Computed values

* hexagonal sodium hydrogen phosphoramidate in P63, #173: r²SCAN C11 103 GPa, C12 34.5 GPa, C13 26.7 GPa, C33 47.2 GPa, C44 32.0 GPa